Calculated properties

r2SCAN+SOC predicts that holes in Ag2Ga2TeS3 (#5) has a Seebeck coefficient S at T = 600 K and doping concentration 1e+18 cm⁻³ of 703 μV/K, a Seebeck coefficient S at T = 600 K and doping concentration 1e+19 cm⁻³ of 506 μV/K, a Seebeck coefficient S at T = 600 K and doping concentration 1e+20 cm⁻³ of 317 μV/K and a Seebeck coefficient S at T = 600 K and doping concentration 1e+21 cm⁻³ of 156 μV/K. PBEsol+SOC predicts that TaRu3 (#187) has an energy of the highest-frequency phonon mode of 32 meV. r2SCAN+SOC gives ordered Hg0.5Zn0.5S (#115) (remark: The undoped crystal's own electrons and holes change the coefficient by 10 μV/K or more up to 10¹⁸ per cm³ at 900 K, and the second set's often at heavier doping and lower temperature too. Those values hang on the gap, and on giving electrons and holes the same relaxation time. r2SCAN usually makes a gap too narrow. HSE06 gives these bands a gap of 1.54 eV) an undoped electrical conductivity over relaxation time at 600 K of 0.00072 ×10¹⁸ per Ω m s and an undoped electrical conductivity over relaxation time at 900 K of 0.024 ×10¹⁸ per Ω m s. DFT (r2SCAN) predicts that Li2CdSiO4 (#31) has an optical dielectric constant of 3.05, an ionic contribution to the dielectric constant of 3.89, an optical refractive index of 1.75, a double refraction of 0.069, a reflectivity below the band gap of 0.074 and an αe of 8.46 Å³ per formula unit.